{"formula": "Zn(0001) (P6_3/mmc)/KLaTe2(0001) (R-3m)", "xc": "r2SCAN+rVV10", "minimum distance across the interface d_min [Å]": 3.17, "dipole potential step across the interface [eV]": 1.57}
{"formula": "MoOs/a-HfO2 gate stack", "xc": "DFT-r2SCAN", "remark": "a learned potential made the glass", "Φ_m of the separated electrode [eV]": 4.13, "work of adhesion W_ad for rigid separation [J/m²]": 2.70}